Calculated properties

Q: What does RPBE ΔSCF on r²SCAN+rVV10 geometries give for a C atom (in C12H13Ru; bonded to H, 2 C and Ru, and to Ru of the surface) of reacted (benzene)(1,3-cyclohexadiene)ruthenium (split into C12H13Ru (on Al and Ru) and H (on Ru)) on clean (110)-oriented RuAl surface (adsorbed at a surface density of 1.00 × 10¹⁴ per cm²) (remark: not checked against measurements; other products may be lower)?
A: The core-level C 1s binding-energy shift (relative to C bonded to H, 2 C and Ru in gaseous Ru(C6H6)(chd), C-C 1.42 to 1.43 Å, C-Ru 2.13 Å, after adding the adsorbate-free surface's work function) is -0.40 eV.